First-principles data

HSE06 predicts that Cl substituting for S in Mg4STe3 (Pmm2) (1 in 4) (remark: doubtful: it includes the strain energy of another functional's geometry) has an energy of substitution of 1.60 eV. mBEEF gives a freestanding sheet of W2NbS5Te (No. 8) (thickness of 2 layers) a density of states N(E) averaged over approximately EF ± 0.2 eV of 0.347 states/eV per atom. r2SCAN+rVV10 predicts that bismuth orthovanadate (010) (No. 60) (t_film = 11.9 Å) has a computed energy band gap of 2.82 eV. HSE06 predicts that In2Ni6N (No. 225) (remark: doubtful: the average over energy may be far from the value at the Fermi level itself, and can even change the other way) has a density of states N(E) averaged over approximately EF ± 0.4 eV of 0.326 states/eV per atom. rVV10 gives SnHfSe4 (No. 2) (remark: doubtful: it relaxed to a cell whose proportions differ from the given one's by over 8%) a computed energy band gap of 0.00 eV. r2SCAN gives the neutral Hf vacancy (site 1 of 2) in NbTiHf2N4 (No. 119) (vs. pure elements, 32 atoms/cell) a defect formation enthalpy ΔHf of 2.20 eV. PET-OMat-S (machine-learned potential) predicts that La2CaP (11-20) (No. 166) (t_film = 8.0 Å) has a surface energy σ of 0.63 J m-2. rev-vdW-DF2 gives the neutral Pt vacancy (9-fold site) in Pt3YP (No. 6) (vs. pure elements, 30 atoms/cell) (remark: doubtful: it includes the strain energy of another functional's geometry) a defect formation enthalpy ΔHf of 1.55 eV. r2SCAN gives In5Ir2Ba (100) (No. 71) (t_film = 10.9 Å) a computed energy band gap of 0.00 eV. SevenNet-l3i5 (machine-learned potential) predicts that AlSiS3 (No. 162) has a bulk modulus K of 61 GPa. r2SCAN predicts that Fe replacing Be (next to 10 Be, 1 Ni and 3 Zn) in ZnNiBe6 (No. 166) (1 out of 24) has a density of states N(E) averaged over approximately EF ± 0.4 eV of 0.225 states/eV per atom, an electron spin polarization in an energy window around EF of -5.21 %, a total spin moment per cell of 2.665 Bohr magnetons and a highest spin moment of any atom of 2.207 Bohr magnetons. HSE06 gives MoNa2Cl4F2 (No. 12) a highest spin moment of any atom of 1.705 Bohr magnetons.